DFT results

Q: What does LDA on r2SCAN+rVV10 geometries give for an unsupported (112) thin film of I41/amd anatase TiO2 with a thickness of 10 metal-atom layers (before adsorption) (remark: not checked against measurements; these methods wrongly put other TiO2 phases below rutile)?
A: The energy above the bulk P42/mnm rutile phase is 162.5 meV per cation and the relative energy of the corresponding bulk phase (bulk rutile, P42/mnm, taken as zero) is -35.8 meV per cation.